DFT results

In3AlP4 (P-43m, cubic) by r²SCAN → hole Fröhlich coupling constant 0.40, dimensionless Fröhlich coupling strength for conduction electrons 0.18
YCuSnS3 (P21/m) by r²SCAN → hole Fröhlich coupling constant 1.5, dimensionless Fröhlich coupling strength for conduction electrons 1.7
LaVO4 (P4/nbm, tetragonal) by r²SCAN → hole Fröhlich coupling constant 4.6, dimensionless Fröhlich coupling strength for conduction electrons 2.8
Ag2CdSiS4 (I-42m, tetragonal) by r²SCAN → hole Fröhlich coupling constant 1.4, dimensionless Fröhlich coupling strength for conduction electrons 0.60
Hf2ON2 (I4/mmm) by r²SCAN → hole Fröhlich coupling constant 1.3, dimensionless Fröhlich coupling strength for conduction electrons 0.95
Ga4AsP3 (P-43m) by r²SCAN → hole Fröhlich coupling constant 0.19, dimensionless Fröhlich coupling strength for conduction electrons 0.17
CaMg2As2 (P-3m1, trigonal) by r²SCAN → hole Fröhlich coupling constant 0.78, dimensionless Fröhlich coupling strength for conduction electrons 0.90
GeSiO4 (I-4) by r²SCAN → hole Fröhlich coupling constant 7.8, dimensionless Fröhlich coupling strength for conduction electrons 1.9
chalcopyrite ZnSiAs2 by r²SCAN → hole Fröhlich coupling constant 0.12, dimensionless Fröhlich coupling strength for conduction electrons 0.14
VOF3 (P2_1/c, monoclinic) by r²SCAN → hole Fröhlich coupling constant 11, dimensionless Fröhlich coupling strength for conduction electrons 14
GaAlN2 (Pmc2_1, orthorhombic) by r²SCAN → hole Fröhlich coupling constant 1.6, dimensionless Fröhlich coupling strength for conduction electrons 0.58
ZnIn2Se3S (P1, triclinic) by r²SCAN → hole Fröhlich coupling constant 0.96, dimensionless Fröhlich coupling strength for conduction electrons 0.47